Q: What does rSCAN give for Ga$_2$In$_2$NP$_2$As [Pmm2, no. 25] (remark: doubtful: it includes the strain energy of another functional's geometry)?
A: The energy of mixing from In4NP2As and Ga4NP2As in the Pmm2 structure is 47.69 meV/atom.